Computed values

titanium tantalum aluminum carbide TiTaAlC (P-3m1, trigonal), (0001) facet / DFT-r2SCAN / surface formation energy: 2.4 J/m^2
bismuth gallium tin oxide Bi<sub>16</sub>GaSn<sub>15</sub>O<sub>56</sub> (P-1, triclinic) / DFT-r2SCAN (remark: the magnetic order is undecided) / largest atomic magnetic moment: 0.11 μB / saturation magnetisation μ_0M_s: 0.01 T / Fermi-level spin polarization magnitude: 98 %
TaAl<sub>8</sub>Cd<sub>15</sub>Ag<sub>8</sub>O<sub>32</sub> (I-4, tetragonal) / DFT-r2SCAN / bulk modulus B: 95 GPa
GaHgSbTe (R3m, rhombohedral) / HSE06+D3 / computed smallest valence-to-conduction band separation at the same k-point: 0.43 eV / computed band gap including spin-orbit coupling: 0.15 eV / theoretical density: 7.12 g/cc / E<sub>hull</sub> (compound itself excluded from the hull): 20 meV atom⁻¹
In31GaN32 (Pm-3m) / r2SCANh / magnetic moment per atom: 0.0 Bohr magnetons per atom
SrGe<sub>2</sub>P<sub>2</sub> (P4<sub>2</sub>mc, tetragonal) / r2SCAN+rVV10 / formation energy per atom: -0.6 eV per atom
intermetallic Zr<sub>2</sub>Ni<sub>4</sub>Zn<sub>3</sub> (C2/m, monoclinic) / DFT-r2SCAN / formation energy per atom: -0.4 eV per atom
FeZnGe<sub>2</sub>O<sub>6</sub> (C2/c, monoclinic) / r2SCAN+U / formation energy per atom: -1.8 eV per atom
barium gadolinium tantalum oxide (I4/m, tetragonal), (100) facet / DFT-r2SCAN / surface formation energy: 1.1 J/m^2
Ta<sub>4</sub>Nb<sub>7</sub>O<sub>28</sub>PF<sub>4</sub> (Cmm2, orthorhombic) / DFT-HSE06 / magnetic moment per atom: 0.0 Bohr magnetons per atom
stannite copper cadmium germanium selenide (I-42m, tetragonal), ISPIN = 1 / r2SCAN+rVV10 / theoretical density: 5.73 g/cc / crystal binding energy relative to isolated atoms: 3.46 eV per atom [measured: Cu2CdGeSe4 (stannite, I-42m): density = 5.707 g/cm³ (300 K, X-ray)]
intermetallic Ta<sub>2</sub>NiGa<sub>3</sub> (P6<sub>3</sub>/mmc, hexagonal) / DFT-r2SCAN / volume: 14 Å³/atom
Ba16ZrSn7O32 (C2/m), (20-1) surface / DFT-r2SCAN / surface formation energy: 0.6 J/m^2
clinopyroxene CoSrGe<sub>2</sub>O<sub>6</sub> / HSE06 (on a learned potential's structures, which DFT didn't relax again where its forces were small, with any size correction from that potential's own relaxations, and in HSE06's lattice) / HSE06 migration barrier of interstitial Cu along the lowest-energy path: 0.305 eV
zirconium palladium silicide ZrPd<sub>2</sub>Si<sub>2</sub> (I4/mmm, tetragonal) / DFT-r2SCAN / formation energy per atom: -0.8 eV per atom
intermetallic La<sub>2</sub>Pd<sub>4</sub>Al<sub>3</sub> (C2/m, monoclinic) / DFT-r2SCAN / theoretical density: 6.53 g/cc / E<sub>hull</sub> (compound itself excluded from the hull): 281 meV atom⁻¹ / crystal binding energy relative to isolated atoms: 4.51 eV per atom / density of states at the Fermi energy: 0.45 per eV per atom
Mn6Co5Ge (P3m1) / DFT-r2SCAN / bulk modulus B: 160 GPa
Zr<sub>6</sub>P<sub>2</sub>N (C2/m, monoclinic), (310) facet / RPBE / E<sub>ad</sub> of H using RPBE: -1.21 eV / OH adsorption energy (RPBE): -2.098 eV / H adsorption energy minus OH adsorption energy (RPBE): 0.89 eV
indium titanium nitride In<sub>2</sub>Ti<sub>5</sub>N<sub>3</sub> (R-3m, rhombohedral) / DFT-r2SCAN / volume: 13 Å³/atom
Ge<sub>5</sub>F<sub>12</sub> (P2<sub>1</sub>/c, monoclinic) / DFT-HSE06 / computed bandgap energy: 5.8 eV
fcc calcium metal (Fm-3m, cubic) / revTPSS / formation energy per atom: 0.0 eV per atom
NbCuO<sub>3</sub>F (P-1, triclinic) / DFT-r2SCAN / magnetic moment per atom: 0.0 Bohr magnetons per atom
cesium magnesium bromide Cs<sub>2</sub>MgBr<sub>4</sub> (I4/mmm, tetragonal) / DFT-r2SCAN / formation energy per atom: -1.9 eV per atom
silver lead selenide Ag<sub>3</sub>PbSe<sub>4</sub> (I-42m, tetragonal) / r2SCAN+rVV10 / bulk modulus B: 54 GPa